{"compound": "MgZnSSe", "space_group": "R3m", "system": "(11-20) surface, 6.0 Å film", "method": "PBE+D3(BJ)", "electron affinity [eV]": 3.11}
{"compound": "Sn2AuCu5", "space_group": "Amm2", "method": "DFT (r2SCAN)", "lattice constant a [Å]": 4.282, "length of lattice vector b [Å]": 5.721, "cell length c [Å]": 9.808}
{"compound": "ordered InP0.5As0.5", "space_group": "P2_13", "system": "(001) face, 3.7 Å thick", "method": "hybrid DFT (HSE06)", "calculated direct band gap [eV]": 2.669}
{"compound": "ordered Mg0.2Hg0.6Zn0.2Te", "space_group": "Imm2", "system": "(100) face, 6.8 Å thick", "method": "optB88-vdW", "E_vac − E_VBM [eV]": 5.14}
{"compound": "TiNbSi4", "space_group": "F222", "system": "(110) surface, 4.2 Å film", "method": "DFT (LDA)", "work function [eV]": 4.38}
{"compound": "vacancy-ordered double perovskite Rb2TiCl6", "space_group": "Fm-3m", "method": "HSEsol", "calculated direct band gap [eV]": 3.471}
{"compound": "Pb3Ba", "space_group": "R-3m", "system": "(0001) face, 5.7 Å thick", "method": "SevenNet-l3i5 (machine-learned potential)", "surface energy γ [J/m^2]": 0.08}
{"compound": "PtHfSSe3", "space_group": "Pm", "system": "atomically thin sheet, 2-layer", "method": "PBE+D3(BJ)", "average nearest-neighbor distance [Å]": 2.497, "thickness d from the bottommost to the topmost atom [Å]": 9.095, "mean interlayer distance [Å]": 5.806}
{"compound": "CdCl2", "space_group": "R-3m", "system": "atomically thin sheet, 3-layer", "method": "revPBE+D3(BJ)", "cleaving energy [J/m^2]": 0.29}
{"compound": "InAgSSe", "space_group": "R3m", "system": "bismuth atom occupying a sulfur lattice site (BiS), 1 out of 7", "method": "DFT (PBE)", "remark": "doubtful: it includes the strain energy of another functional's geometry", "substitution energy [eV]": 1.74}
{"compound": "InYSi2O7", "space_group": "C2", "method": "DFT (r2SCAN)", "remark": "doubtful: it includes the strain energy of another functional's geometry", "enthalpy of formation [eV atom⁻¹]": -3.04}
{"compound": "ZnTe", "space_group": "F-43m", "system": "(110) surface, 17.3 Å film", "method": "PBE0@PBE", "calculated direct band gap [eV]": 3.203, "experiment": "bulk ZnTe (F-43m): band gap = 2.26 eV (298 K)"}
{"compound": "NaS2", "space_group": "I-42d", "system": "selenium atom occupying a sulfur lattice site (SeS) (4-fold site), 1 out of 16", "method": "HSE06@PBE", "calculated width of the largest electronic gap close to E_F [eV]": 2.938, "calculated electronic gap between occupied and empty levels [eV]": 2.938}
{"compound": "ordered In0.5Ga0.5Se", "space_group": "P-6m2", "system": "neutral hydrogen interstitial (H_{i}), 32-atom simulation cell", "method": "PBE+D3(BJ)", "maximum displacement of a host atom from its unrelaxed position [Å]": 0.509}
{"compound": "AlI3O9", "space_group": "P63", "method": "DFT (PBEsol)", "mean atomic volume [A^3/atom]": 13.7}
{"compound": "SnAlCu3Ag3", "space_group": "Pm", "system": "palladium atom occupying a copper lattice site (PdCu) (site 1 of 3), 1 out of 12", "method": "DFT (PBE)", "DOS within ~0.4 eV of E_F [states/eV per atom]": 0.295}
{"compound": "In3NPSb", "space_group": "P3m1", "system": "(11-20) face, 6.1 Å thick", "method": "DFT (r2SCAN)", "remark": "doubtful: it includes the strain energy of another functional's geometry", "surface energy γ [J/m^2]": 0.41}
{"compound": "chalcopyrite CaGeN2", "system": "antimony atom occupying a germanium lattice site (SbGe), 1 out of 8", "method": "DFT (PBE)", "calculated width of the largest electronic gap close to E_F [eV]": 1.861, "calculated electronic gap between occupied and empty levels [eV]": 0.000}
{"compound": "tetragonal rutile SnO2", "system": "(100) face, 11.9 Å thick", "method": "DFT (PBEsol)", "average nearest-neighbor distance [Å]": 2.039, "distance between the top and bottom atomic planes of the slab [Å]": 11.66, "shortest interatomic distance [Å]": 2.005}
{"compound": "SnPt", "system": "(10-10)-oriented film, with a thickness of about 7 Å", "method": "DFT (r2SCAN)", "work function [eV]": 4.40}
{"compound": "Al8MoTi3", "space_group": "Amm2", "system": "neutral titanium on the aluminum site (TiAl) (next to 8 Al, 2 Mo and 2 Ti), 36-atom cell, μ_i = μ_i(pure element)", "method": "DFT (r2SCAN)", "ΔE_f [eV]": 0.23}
{"compound": "GeC7", "space_group": "P-43m", "method": "MACE-MPA-0 (machine-learned potential)", "enthalpy of formation [eV atom⁻¹]": 0.74}
{"compound": "GeSb2Te4", "space_group": "R-3m", "system": "(10-11) surface, 11.0 Å film", "method": "DFT (PBEsol)", "surface energy γ [J/m^2]": 0.37}
{"compound": "CoCuAl2", "space_group": "P4/mmm", "method": "PET-OMat-S (machine-learned potential)", "single-crystal elastic constant C44 [GPa]": 111.3, "Voigt-Reuss-Hill Poisson ratio ν_VRH": 0.296}